First-principles data

Mg3CdTe4 (space group P-43m), K on Mg's site, an ordered alloy | DD-RSH-CAM (remark: this charge state isn't settled) | nearest-neighbour distance d<sub>NN</sub> of K (neighbour: Te), charge +3 3.21 Å | Δr(K) from the lattice site, q = +3 1.46 Å | nearest-neighbour distance d<sub>NN</sub> of K (neighbour: Te), charge +1 3.27 Å | Δr(K) from the lattice site, q = +1 0.80 Å | nearest-neighbour distance d<sub>NN</sub> of K (neighbour: Te), charge 0 3.22 Å | Δr(K) from the lattice site, q = 0 0.51 Å